Calculated properties

1. thermal ALD cycle Ni(CH<sub>2</sub>CHCH<sub>2</sub>)<sub>2</sub> → purge → Si<sub>2</sub>Cl<sub>6</sub> → purge → H<sub>2</sub> → purge for NiSi<sub>2</sub> on the Si-terminated (111) surface of NiSi<sub>2</sub>, doses: 10 Pa for 2 s then 100 Pa for 10 s then 100 Pa for 10 s, with 5 s purges: a mean-field microkinetic model on r2SCAN+rVV10//rev-vdW-DF2 (worse than guessing on published processes) (remark: this model missed its lab check; growth from the precursor alone may be false; the model has no sink for the precursor's carbon, so any that stays limits growth; saturation is unsure, as dense layers rebuild the surface; no growth of NiSi2, with solid C favoured; that may be false, as this functional puts deposition too far uphill; not yet steady) net areal density of Ni atoms added per cycle at 200 °C 0.070 atoms/nm², net areal density of Si atoms added per cycle at 200 °C 0.00 atoms/nm²
2. thermal ALD of Ni2Si on Ni-terminated δ-Ni2Si(100) (axes b < a < c) from Ni(iPr-amd)2, then Si2Cl6, then H2, doses: 10 Pa for 2 s then 100 Pa for 10 s then 100 Pa for 10 s, with 5 s purges, iPr-amd: N,N'-diisopropylacetamidinate: a mean-field microkinetic model on optB88-vdW//rev-vdW-DF2 (worse than guessing on published processes) (remark: this model missed its lab check; growth from the precursor alone may be false; the model has no sink for the precursor's carbon, so any that stays limits growth; unlimited, CVD-like growth from an endless supply of gas, off the film's composition, with solid C favoured; the precursor alone deposits more if its residues can form a compound) net areal density of Ni atoms added per cycle at 300 °C 110 atoms/nm², net areal density of Si atoms added per cycle at 300 °C 2.2 atoms/nm²
3. NiSi-on-NiSi(111) thermal ALD (Ni/Si-terminated starting surface, Ni(CH<sub>2</sub>CHCH<sub>2</sub>)<sub>2</sub> pulse then Si<sub>3</sub>H<sub>8</sub> pulse), doses: 10 Pa for 2 s then 100 Pa for 10 s, with 5 s purges: a mean-field microkinetic model on optB88-vdW//rev-vdW-DF2 (worse than guessing on published processes) (remark: this model missed its lab check; growth from the precursor alone may be false; the model has no sink for the precursor's carbon, so any that stays limits growth; unlimited, CVD-like growth from an endless supply of gas, off the film's composition, with solid C favoured; the amount may depend on the film's assumed reach; the precursor alone deposits more if its residues can form a compound) net areal density of Ni atoms added per cycle at 400 °C 37 atoms/nm², net areal density of Si atoms added per cycle at 400 °C 75 atoms/nm²